Formula, Space group, Method, Remark, Result
BaGa2Li2Mg2, No. 166, PET-OMAD-S (machine-learned potential), -, elastic constant C44 13.73 GPa; VRH Poisson's ratio 0.265; longitudinal wave velocity of the polycrystalline aggregate 3.849 km/s; polycrystalline shear wave velocity 2.176 km/s; θ_D^el 251.2 K
palladinite (OPd), -, DFT-PBEsol, -, elastic constant C44 26.57 GPa; VRH Poisson's ratio 0.411; longitudinal wave velocity of the polycrystalline aggregate 5.271 km/s; polycrystalline shear wave velocity 2.051 km/s; θ_D^el 299.1 K
AuMoZr2, No. 225, DFT (LDA), -, elastic constant C44 68.24 GPa; VRH Poisson's ratio 0.364; longitudinal wave velocity of the polycrystalline aggregate 4.709 km/s; polycrystalline shear wave velocity 2.177 km/s; θ_D^el 278.0 K
Sc3HfCu2, P4/mmm, PET-OMat-S (machine-learned potential), -, elastic constant C44 52.58 GPa; VRH Poisson's ratio 0.299; longitudinal wave velocity of the polycrystalline aggregate 4.571 km/s; polycrystalline shear wave velocity 2.446 km/s; θ_D^el 304.1 K
Al4Cu3Ru, No. 123, MACE-MPA-0 (machine-learned potential), -, elastic constant C44 78.48 GPa; VRH Poisson's ratio 0.310; longitudinal wave velocity of the polycrystalline aggregate 5.965 km/s; polycrystalline shear wave velocity 3.128 km/s; θ_D^el 439.7 K
CaCoHP, No. 166, SevenNet-l3i5 (machine-learned potential), -, elastic constant C44 30.02 GPa; VRH Poisson's ratio 0.341; longitudinal wave velocity of the polycrystalline aggregate 5.601 km/s; polycrystalline shear wave velocity 2.750 km/s; θ_D^el 373.8 K
Hf3NbGa2N2, P3m1, SevenNet-0 (machine-learned potential), -, elastic constant C44 49.27 GPa; VRH Poisson's ratio 0.360; longitudinal wave velocity of the polycrystalline aggregate 4.540 km/s; polycrystalline shear wave velocity 2.125 km/s; θ_D^el 286.2 K
NiP2Y, No. 119, PET-OMat-S (machine-learned potential), -, elastic constant C44 91.93 GPa; VRH Poisson's ratio 0.230; longitudinal wave velocity of the polycrystalline aggregate 6.573 km/s; polycrystalline shear wave velocity 3.895 km/s; θ_D^el 502.5 K
F6MnZr, No. 148, DFT-PBEsol, -, elastic constant C44 36.79 GPa; largest on-site spin moment 4.362 Bohr magnetons; VRH Poisson's ratio 0.171; longitudinal wave velocity of the polycrystalline aggregate 4.224 km/s; polycrystalline shear wave velocity 2.662 km/s; θ_D^el 337.6 K
Hg2Mn2SeTe3, No. 156, MACE-MPA-0 (machine-learned potential), not the ground state, elastic constant C44 11.40 GPa; VRH Poisson's ratio 0.355; longitudinal wave velocity of the polycrystalline aggregate 3.065 km/s; polycrystalline shear wave velocity 1.453 km/s; θ_D^el 150.6 K
In4PdZn, No. 123, PET-OMat-S (machine-learned potential), -, elastic constant C44 21.34 GPa; VRH Poisson's ratio 0.318; longitudinal wave velocity of the polycrystalline aggregate 3.114 km/s; polycrystalline shear wave velocity 1.608 km/s; θ_D^el 187.0 K
FeMn2Pb, No. 123, DFT-HSE06, doubtful, elastic constant C44 27.29 GPa; VRH Poisson's ratio 0.277; longitudinal wave velocity of the polycrystalline aggregate 3.750 km/s; polycrystalline shear wave velocity 2.083 km/s; θ_D^el 261.9 K
LuS2Tl, No. 166, PET-OMAD-S (machine-learned potential), -, elastic constant C44 28.26 GPa; VRH Poisson's ratio 0.337; longitudinal wave velocity of the polycrystalline aggregate 3.102 km/s; polycrystalline shear wave velocity 1.538 km/s; θ_D^el 178.6 K
AlBaGaPd, No. 160, PET-MAD-S 1.6 (machine-learned potential), -, elastic constant C44 17.07 GPa; VRH Poisson's ratio 0.315; longitudinal wave velocity of the polycrystalline aggregate 4.064 km/s; polycrystalline shear wave velocity 2.114 km/s; θ_D^el 240.3 K
Ga3PdSr2, No. 187, SevenNet-0 (machine-learned potential), -, elastic constant C44 10.02 GPa; VRH Poisson's ratio 0.376; longitudinal wave velocity of the polycrystalline aggregate 3.143 km/s; polycrystalline shear wave velocity 1.403 km/s; θ_D^el 159.7 K
GaMgNi2, No. 123, PET-OMat-S (machine-learned potential), -, elastic constant C44 86.25 GPa; VRH Poisson's ratio 0.337; longitudinal wave velocity of the polycrystalline aggregate 5.190 km/s; polycrystalline shear wave velocity 2.572 km/s; θ_D^el 366.2 K